Computed values

Ca2HfZrO6 in C2/m; GGA-PBEsol; electron effective mass m* 0.73 mₑ
RbClF in I4/mmm, #139; BLYP; electron effective mass m* 1.79 mₑ
ZnHg₄Se₄Te in I4̄m2, #119; HISS; electron effective mass m* 0.04 mₑ
SbAlO2S in P4mm; BLYP; electron effective mass m* 0.37 mₑ
SnBiO₂Br in I4mm, #107; DFT-LDA; electron effective mass m* 0.24 mₑ
KLaSnF6 in P3; GGA-PBEsol; electron effective mass m* 1.57 mₑ
YInS₂ in R3m, #160; GGA-PBEsol; electron effective mass m* 0.39 mₑ
K₂LiSb in R3m, #160; WC; electron effective mass m* 0.14 mₑ
MgTiRhIn in F4̄3m, #216; GGA-PBEsol; electron effective mass m* 1.20 mₑ
Sr2CdO3 in Imm2; r2SCAN meta-GGA; electron effective mass m* 0.34 mₑ
CsRbLi₂Hg₂Se₄ in Cmm2, #35; r²SCAN+D3(BJ)-ATM; electron effective mass m* 0.42 mₑ
KAg₂AlF₆ in Fm3̄m, #225; r2SCAN meta-GGA; electron effective mass m* 0.53 mₑ
Na₈Se₃O in Pm3̄m, #221; mBJ; electron effective mass m* 0.42 mₑ
RbLaO₂ in R3̄m, #166; LAK; electron effective mass m* 0.66 mₑ
Rb₄Br₂IClF₄ in Amm2, #38; r²SCAN+SOC; electron effective mass m* 1.37 mₑ
HfSn₂S₆ in R3̄, #148; DFT-LDA; electron effective mass m* 0.46 mₑ
BaSrCa₂Sb₂O in I4mm, #107; r2SCAN meta-GGA; electron effective mass m* 0.21 mₑ
GeAlSbSe in P3m1; DFT-LDA; electron effective mass m* 0.11 mₑ
CaSn₅Te₆ in C2/m, #12; r2SCAN meta-GGA; electron effective mass m* 0.16 mₑ
Pb₆S₅Te in C2/m, #12; AM05 (remark: doubtful); electron effective mass m* 0.14 mₑ
Ag₂MgI₄ in P4̄2m, #111; GFN1-xTB (tight binding) (remark: doubtful); electron effective mass m* 0.43 mₑ
MgP2 in Pna21; r²SCAN+D3(BJ)-ATM; electron effective mass m* 0.50 mₑ
RbRhS₂ in P3̄m1, #164; r²SCAN+D3(BJ)-ATM; electron effective mass m* 0.46 mₑ
Mg₂SnGeS₆ in R3, #146; GGA-PBEsol (remark: doubtful); electron effective mass m* 0.16 mₑ